DFT results

| Compound | Symmetry | Case | Functional | Remark | Result | lab value |
|---|---|---|---|---|---|---|
| tetragonal Ni2AuGa2 | P4/mbm | - | r2SCAN | - | field gradient Vzz (Au) -3.43 ×10²¹ V/m²; field gradient's asymmetry (Au) 0.00 | - |
| rhodium (110)/ML arsenene contact | - | - | r²SCAN+rVV10 | the sheet didn't stay whole | change of vacuum level on adding the sheet -0.101 eV | - |
| rhombohedral In2(CN2)3 | R-3c | substitutional Cr impurity at the In site (Cr_In), in equilibrium with the phases into which the crystal would decompose | r²SCAN with HSE06 band edges | further charges may be stable | formation energy with Fermi level in mid gap 0.57 eV | - |
| orthorhombic CaAu2F8 | Pnnm | - | r2SCAN | - | field gradient Vzz (Au) -19.5 ×10²¹ V/m²; field gradient's asymmetry (Au) 0.29 | - |
| hexagonal ScCr2B6 | P6/mmm | - | r²SCAN + SOC | - | magnetic anisotropy constant -0.44 MJ/m³; magnetic anisotropy energy -0.10 meV per magnetic atom | - |
| cubic CuNbF6 | Fm-3m | - | r²SCAN shifted to the HSE06 gap | - | efficiency of an ideal solar cell 0.5 μm thick by direct absorption 9.6 % | - |
| monoclinic Na3NpSb2Te6 | C2/m | - | r²SCAN+rVV10 | - | field gradient Vzz (Sb) -1.84 ×10²¹ V/m²; field gradient's asymmetry (Sb) 0.15; quadrupole coupling size (Sb) 24.1 MHz; highest NQR line (Sb) 7.21 MHz | - |
| hexagonal Ca(OH)Cl | P6_3mc | O antisite on the Cl site (O_Cl), in the growth that favours it most | r²SCAN with HSE06 band edges | - | formation energy with Fermi level in mid gap 0.81 eV | - |
| hexagonal Ca3Au2In3 | P-62m | - | r2SCAN | - | quadrupole coupling size (Au) 402 MHz; highest NQR line (Au) 201 MHz | - |
| Pm-3m TbZn(110) on P21/c La2SiO5(100) | - | - | r²SCAN+rVV10 | - | interface dipole 2.47 eV | - |
| cubic Rb | Im-3m | - | r2SCAN | - | isotropic shear modulus 0.939 GPa; isotropic Young's modulus 2.52 GPa; isotropic Poisson's ratio 0.342; elastic constant C11 3.1 GPa; elastic constant C12 2.4 GPa; elastic constant C13 2.4 GPa | shear modulus 0.91 GPa (bcc), Young's modulus 2.35 GPa (bcc, 298 K), Poisson's ratio 0.3 (bcc), C11 2.96 GPa (bcc), C12 2.44 GPa (bcc) |
| tetragonal Ti2PtAu | P4/mmm | - | r2SCAN | - | field gradient Vzz (Au) -15.8 ×10²¹ V/m²; field gradient's asymmetry (Au) 0.00; quadrupole coupling size (Au) 210 MHz; highest NQR line (Au) 105 MHz | - |
| rhombohedral Zr2Au2Zn15 | R-3m | - | r2SCAN | - | quadrupole coupling size (Au) 51.7 MHz; highest NQR line (Au) 25.9 MHz | - |
| hexagonal Nb2Fe3Ni | P6_3/mmc | - | r²SCAN + SOC | - | magnetic anisotropy constant 1.44 MJ/m³; magnetic anisotropy energy 0.24 meV per magnetic atom | - |
| trigonal MgSb4Te7 | P-3m1 | holes in the valence band | r²SCAN + SOC | The undoped crystal's own electrons and holes change the coefficient by 10 μV/K or more up to 10¹⁸ per cm³ at 300 K, up to 10¹⁹ at 600 K and up to 10²⁰ at 900 K, and the second set's often at heavier doping and lower temperature too. Those values, of which some even have their sign reversed, hang on the gap, and on giving electrons and holes the same relaxation time. r2SCAN can close a real gap. HSE06 gives these bands a gap of 0.12 eV | highest power factor over relaxation time (with a coefficient of at least 100 microvolt per K, 300 K) 2.4 ×10¹⁰ W/(m K² s) | - |
| orthorhombic YPtIn2 | Cmcm | - | r2SCAN | - | field gradient Vzz (Pt) 10.9 ×10²¹ V/m²; field gradient's asymmetry (Pt) 0.03 | - |
| tetragonal TiPt2Cu | I4/mmm | - | r2SCAN | - | field gradient Vzz (Pt) 7.54 ×10²¹ V/m²; field gradient's asymmetry (Pt) 0.00 | - |
| monoclinic Ag3Pd3IrO8 | C2/m | recoil-free γ-ray resonance absorption by iridium-193 | r2SCAN | - | quadrupole splitting (Ir) -3.04 mm/s; field gradient Vzz (Ir) -17.7 ×10²¹ V/m²; field gradient's asymmetry (Ir) 0.84 | - |
| trigonal Bi4GeTe6S | P-3m1 | n-type conduction | r²SCAN + SOC | The undoped crystal's own electrons and holes change the coefficient by 10 μV/K or more up to 10¹⁹ per cm³ at 300 K, up to 10¹⁹ at 600 K and up to 10²⁰ at 900 K, and the second set's often at heavier doping and lower temperature too. Those values hang on the gap, and on giving electrons and holes the same relaxation time. r2SCAN can close a real gap. HSE06 gives these bands a gap of 0.06 eV | highest power factor over relaxation time (with a coefficient of at least 100 microvolt per K, 600 K) 4.8 ×10¹⁰ W/(m K² s); highest power factor over relaxation time (with a coefficient of at least 100 microvolt per K, 900 K) 13 ×10¹⁰ W/(m K² s) | - |
| orthorhombic NaU2O2Br6 | Immm | - | r²SCAN+rVV10 shifted to the HSE06 gap | - | onset of direct absorption at 1 per μm 1.42 eV | - |
| monoclinic LiAsSe2 | Cc | H in an interstitial position (H_i) | DD-RSH-CAM | - | transition level above valence band (+1/-1) 1.09 eV; transition level below conduction band (+1/-1) 0.31 eV | - |
| Hf3Co8Pd | R3m | - | r²SCAN + SOC | - | magnetic anisotropy constant 1.42 MJ/m³; magnetic anisotropy energy 0.18 meV per magnetic atom; magnetic anisotropy field 4.7 T; magnetic hardness parameter 1.76; bound on the energy product 115 kJ/m³ | - |
| tetragonal CaIr4Si3 | P4/mmm | recoil-free γ-ray resonance absorption by iridium-193 | r2SCAN | - | quadrupole splitting (Ir) 1.13 mm/s; field gradient Vzz (Ir) 7.32 ×10²¹ V/m²; field gradient's asymmetry (Ir) 0.00 | - |
| monoclinic PtAl3 | P2_1/m | - | r2SCAN | - | field gradient Vzz (Pt) -12.9 ×10²¹ V/m²; field gradient's asymmetry (Pt) 0.58 | - |